compound & system & functional & remark & result \\
\hline
H-terminated Si0.5Ge0.5(001)-(2×1) apart from the reaction site, pseudomorphically strained to Si (−2.0%) & reaction Ge2H6(g) → GeH3* + GeH3* (dissociative adsorption; GeH3 goes to the Si atom and GeH3 to the Ge atom) at the two atoms of one dimer (bare Si and bare Ge), 2.36 nm² cell & transition-state theory on HSE06-D3(BJ)//r²SCAN+rVV10 & r2SCAN+rVV10 missed its lab check on barriers; a lower path may exist; one random arrangement of the alloy & log rate (base 10, s⁻¹ per free site) with the gas at 1 Torr as the initial state, at 400 °C 0.9; log rate (base 10, s⁻¹ per free site) with the gas at 1 Torr as the initial state, at 600 °C 1.1; log rate (base 10, s⁻¹ per free site) with the gas at 1 Torr as the initial state, at 800 °C 1.3; log rate (base 10, s⁻¹ per free site) with the gas at 1 Torr as the initial state, at 1000 °C 1.5; log₁₀ of the first-order rate constant for reaction from the adsorbed state, in s⁻¹, at 400 °C 6.2; log₁₀ of the first-order rate constant for reaction from the adsorbed state, in s⁻¹, at 600 °C 7.7 \\
α-quartz SiO2(0001) at a coverage of 9.7 F nm⁻² & etch step (*O)SiF3 + HCl(g) → *OH + SiClF3(g) (HCl breaking the last Si-O back bond; once the site has reacted with 1 HF), 1.44 nm² cell & transition-state theory on HSE06-D3(BJ)//r²SCAN+rVV10 & r2SCAN+rVV10 missed its lab check on barriers; a higher saddle may lie on the way & log10 of the rate of passage through the TS in s⁻¹ per free site from the gas-phase reactant at 1 Torr and 25 °C -23.3; log10 of the rate of passage through the TS in s⁻¹ per free site from the gas-phase reactant at 1 Torr and 250 °C -12.6; log10 of the rate of passage through the TS in s⁻¹ per free site from the gas-phase reactant at 1 Torr and 600 °C -6.8; base-10 logarithm of the first-order rate constant in s⁻¹ for reaction of the adsorbed reactant at 25 °C -17.4; base-10 logarithm of the first-order rate constant in s⁻¹ for reaction of the adsorbed reactant at 250 °C -5.6 \\
Si(110) with a single hydrogen atom chemisorbed on each first-layer silicon atom & etch step (*Si)(*SiH)SiCl2 + HCl(g) → (*Si)SiCl3 + *SiH2 (HCl breaking the Si-Si chain bond; once the site has reacted with 1 HCl), 1.25 nm² cell & transition-state theory on HSE06-D3(BJ)//r²SCAN+rVV10 with a CCSD(T) cluster correction & r2SCAN+rVV10 missed its lab check on barriers & log10 of the rate of passage through the TS in s⁻¹ per free site from the gas-phase reactant at 1 Torr and 25 °C -27.0; log10 of the rate of passage through the TS in s⁻¹ per free site from the gas-phase reactant at 1 Torr and 250 °C -14.3; log10 of the rate of passage through the TS in s⁻¹ per free site from the gas-phase reactant at 1 Torr and 600 °C -7.4; base-10 logarithm of the first-order rate constant in s⁻¹ for reaction of the adsorbed reactant at 25 °C -20.4; base-10 logarithm of the first-order rate constant in s⁻¹ for reaction of the adsorbed reactant at 250 °C -6.7 \\